First-principles data

Q: What does r²SCAN+rVV10 give for a free-standing (010) film of 6 cation layers cut from polar orthorhombic (Pca21) Hf0.5Zr0.5O2 (polar axis c, Hf and Zr in alternate planes, with 2 × (O added as a peroxide) on each face per 27 Å² cell) (remark: not checked against measurements)?
A: The σ_surf along the 5.06 Å cell vector (tension-positive convention) is -1.70 N/m, the diagonal component of the surface stress tensor perpendicular to the 5.06 Å lattice vector (tension taken as positive) is 0.29 N/m and the unsigned shear surface stress along the cell's 5.06 Å side is 1.38 N/m.

Task: estimate the r²SCAN+rVV10 result for a slab model of the orthorhombic Pca21 ZrO2 (101) surface (free-standing, 8 cation layers) (polar c axis, 1 O replaced by N on the positive surface and as many H⁺ adsorbed on the negative surface per 37 Å² cell) (remark: not checked against measurements).
Answer: σ_surf along the 5.06 Å cell vector (tension-positive convention) -2.43 N/m, diagonal component of the surface stress tensor perpendicular to the 5.06 Å lattice vector (tension taken as positive) 2.50 N/m and unsigned shear surface stress along the cell's 5.06 Å side 0.12 N/m